| crystal | system | functional | remark | result |
|---|---|---|---|---|
| amorphous In-Ga-O with In:Ga = 1:5 | In atom (neighbours O at 2.15, 2.16, 2.16 and 2.23 Å; H at 1.68 Å; nearest metal Ga at 2.87 Å; 1.68 Å from the defect) at an O vacancy holding one H (charge -1; as H on metal; the missing O was bonded to 1 In and 2 Ga; nearest metals Ga at 1.4 Å, Ga at 1.6 Å, In at 2.4 Å, Ga at 2.9 Å and Ga at 3.4 Å) | HSE06 on r2SCAN geometries | such values missed their lab check, which had only other elements; a learned potential made the glass; metals trap two of the electrons, and in HSE06 such forms are almost never as stable as charge +1 | nuclear quadrupole interaction constant C_Q(¹¹⁵In) -402 MHz; electric field gradient asymmetry parameter 0.28 |
| amorphous In-Zn-O with In:Zn = 5:1 | In atom (neighbours O at 2.10, 2.15, 2.20 and 2.20 Å; H at 1.82 Å; nearest metal Zn at 3.28 Å; 1.82 Å from the defect) at an O vacancy holding two H (charge 0; as two H on metals; the missing O was bonded to 3 In; nearest metals In at 1.8 Å, In at 2.3 Å, In at 2.4 Å, In at 3.1 Å and In at 3.3 Å) | LAK on r2SCAN geometries | such values missed their lab check, which had only other elements; a learned potential made the glass | nuclear quadrupole interaction constant C_Q(¹¹⁵In) 256 MHz; electric field gradient asymmetry parameter 0.57 |
| amorphous In-Ga-O with In:Ga = 1:1 | In atom (bonded to 5 O; 3.60 Å from the defect) at two interstitial H from a split H2 (charge 0; as one H on metal and a hydroxyl; the metals nearest to either H are In at 1.8 Å, Ga at 2.3 Å, In at 2.7 Å, In at 2.7 Å and In at 2.8 Å) | HSE06 on r2SCAN geometries | such values missed their lab check, which had only other elements; a learned potential made the glass | nuclear quadrupole interaction constant C_Q(¹¹⁵In) -449 MHz |
| amorphous phase of In-Ga-Zn-O with 10:1:1 cation stoichiometry | In atom (bonded to 5 O; 3.55 Å from the defect) at an O vacancy holding one H (charge +1; as H on metal; the missing O was bonded to 3 In and 1 Ga; nearest metals Ga at 1.9 Å, In at 2.3 Å, In at 2.5 Å, In at 2.8 Å and In at 3.5 Å) | HSE06 on r2SCAN geometries | such values missed their lab check, which had only other elements; a learned potential made the glass | nuclear quadrupole interaction constant C_Q(¹¹⁵In) -373 MHz |
| amorphous phase of In-Ga-Zn-O with 3:1:1 cation stoichiometry | In atom (bonded to 6 O; 3.85 Å from the defect) at an O vacancy holding one H (charge -1; as H on metal; the missing O was bonded to 2 In and 2 Zn; nearest metals Zn at 1.8 Å, Zn at 1.9 Å, In at 2.1 Å, In at 2.6 Å and Zn at 3.7 Å) | HSE06 on r2SCAN geometries | such values missed their lab check, which had only other elements; a learned potential made the glass; it may ionize in a larger cell; metals trap two of the electrons, and in HSE06 such forms are almost never as stable as charge +1 | nuclear quadrupole interaction constant C_Q(¹¹⁵In) 135 MHz |
| amorphous phase of In-Ga-Zn-O with 5:1:6 cation stoichiometry | In atom (bonded to 5 O; 3.56 Å from the defect) at an O vacancy holding one H (charge -1; as H on metal; the missing O was bonded to 2 In and 1 Ga; nearest metals Ga at 1.6 Å, In at 1.7 Å, In at 2.4 Å, Zn at 3.3 Å and Zn at 3.7 Å) | DFT (r2SCAN) | such values missed their lab check, which had only other elements; a learned potential made the glass; it may ionize in a larger cell; metals trap two of the electrons, and in HSE06 such forms are almost never as stable as charge +1; the sign means little, as η is near 1 | nuclear quadrupole interaction constant C_Q(¹¹⁵In) -277 MHz; electric field gradient asymmetry parameter 0.96 |
| amorphous In-Zn-O with In:Zn = 2:1 | In atom (bonded to 6 O; 2.81 Å from the defect) at an O vacancy holding two H (charge +2; as one H on metal and a hydroxyl; the missing O was bonded to 1 In and 2 Zn; nearest metals Zn at 1.7 Å, In at 2.1 Å, Zn at 2.5 Å, In at 3.4 Å and In at 3.5 Å) | HSE06 on r2SCAN geometries | such values missed their lab check, which had only other elements; a learned potential made the glass | nuclear quadrupole interaction constant C_Q(¹¹⁵In) 178 MHz |
| amorphous In-Ga-O with In:Ga = 3:1 | In atom (bonded to 6 O; to 7 O without the defect; 2.60 Å from the defect) at interstitial H (charge -1; as a hydroxyl; nearest metals In at 2.5 Å, In at 2.5 Å, In at 2.6 Å, In at 2.8 Å and In at 3.2 Å) | LAK on r2SCAN geometries | such values missed their lab check, which had only other elements; a learned potential made the glass; metals trap two of the electrons, and in HSE06 such forms are almost never as stable as charge +1; includes a lasting rearrangement of the glass | nuclear quadrupole interaction constant C_Q(¹¹⁵In) 149 MHz |
| amorphous In-Zn oxide (In:Zn = 1:2) | In atom (with a share of the trapped electrons; neighbours O at 2.15, 2.21, 2.28, 2.31 and 2.34 Å; nearest metal Zn at 2.74 Å; 1.95 Å from the defect) at an O vacancy (charge 0; the missing O was bonded to 3 In and 2 Zn; nearest metals Zn at 1.6 Å, In at 1.9 Å, In at 2.4 Å, Zn at 2.4 Å and In at 2.7 Å) | HSE06 on r2SCAN geometries | such values missed their lab check, which had only other elements; a learned potential made the glass; includes a lasting rearrangement of the glass | nuclear quadrupole interaction constant C_Q(¹¹⁵In) -169 MHz; electric field gradient asymmetry parameter 0.22 |
| amorphous phase of In-Ga-Zn-O with 1:2:1 cation stoichiometry | In atom (bonded to 5 O; 3.59 Å from the defect) at an O vacancy (charge 0; the missing O was bonded to 2 Ga and 1 Zn; nearest metals Ga at 1.6 Å, Ga at 1.9 Å, Zn at 2.6 Å, Ga at 3.0 Å and Ga at 3.1 Å) | HSE06 on r2SCAN geometries | such values missed their lab check, which had only other elements; a learned potential made the glass | nuclear quadrupole interaction constant C_Q(¹¹⁵In) -71 MHz |
| In2O3 with an amorphous structure | In atom (bonded to 6 O at 2.05 to 2.39 Å), defect-free, melt-quenched sample 6 | DFT (r2SCAN) | such values missed their lab check, which had only other elements; a learned potential made the glass | nuclear quadrupole interaction constant C_Q(¹¹⁵In) -266 MHz; electric field gradient asymmetry parameter 0.64 |
| amorphous In-Ga-Zn oxide (In:Ga:Zn = 3:2:1) | In atom (bonded to 5 O; 3.72 Å from the defect) at an O vacancy (charge 0; the missing O was bonded to 1 In and 2 Ga; nearest metals Ga at 1.5 Å, In at 1.9 Å, Ga at 2.2 Å, Ga at 3.4 Å and Ga at 3.5 Å) | LAK on r2SCAN geometries | such values missed their lab check, which had only other elements; a learned potential made the glass | nuclear quadrupole interaction constant C_Q(¹¹⁵In) 234 MHz |
| amorphous In-Ga-Zn oxide (In:Ga:Zn = 1:3:6) | In atom (bonded to 6 O; 2.77 Å from the defect) at interstitial H (charge +1; as a hydroxyl; nearest metals Zn at 2.3 Å, Zn at 2.4 Å, Zn at 2.5 Å, Zn at 2.6 Å and In at 2.8 Å) | LAK on r2SCAN geometries | such values missed their lab check, which had only other elements; a learned potential made the glass; includes a lasting rearrangement of the glass | nuclear quadrupole interaction constant C_Q(¹¹⁵In) 230 MHz |
| amorphous phase of In-Ga-Zn-O with 1:4:1 cation stoichiometry | In atom (bonded to 6 O; 2.80 Å from the defect) at interstitial H (charge -1; as a hydroxyl; nearest metals Ga at 2.3 Å, Zn at 2.6 Å, Ga at 2.6 Å, In at 2.8 Å and Zn at 2.9 Å) | HSE06 on r2SCAN geometries | such values missed their lab check, which had only other elements; a learned potential made the glass; metals trap two of the electrons, and in HSE06 such forms are almost never as stable as charge +1; includes a lasting rearrangement of the glass | nuclear quadrupole interaction constant C_Q(¹¹⁵In) -209 MHz |
| amorphous phase of In-Ga-Zn-O with 2:3:1 cation stoichiometry | In atom (bonded to 5 O; 2.65 Å from the defect) at interstitial H (charge -1; as a hydroxyl; nearest metals Ga at 2.5 Å, In at 2.7 Å, In at 2.8 Å, In at 3.0 Å and Ga at 3.0 Å) | DFT (r2SCAN) | such values missed their lab check, which had only other elements; a learned potential made the glass; it may ionize in a larger cell; metals trap two of the electrons, and in HSE06 such forms are almost never as stable as charge +1; the sign means little, as η is near 1 | nuclear quadrupole interaction constant C_Q(¹¹⁵In) 197 MHz; electric field gradient asymmetry parameter 0.90 |
| amorphous In-Ga-O with In:Ga = 2:1 | In atom (bonded to 6 O at 2.04 to 2.25 Å), defect-free, melt-quenched sample 5 | HSE06 on r2SCAN geometries | such values missed their lab check, which had only other elements; a learned potential made the glass | nuclear quadrupole interaction constant C_Q(¹¹⁵In) 210 MHz |